Computed values

Task: estimate the LDA result for Ta6W2SeSTe14 (space group Pm) (remark: doubtful: it includes the strain energy of another functional's geometry).
Answer: energy of mixing from Ta3WSeTe7 and Ta3WSTe7 in the R3m structure -1.107 meV/atom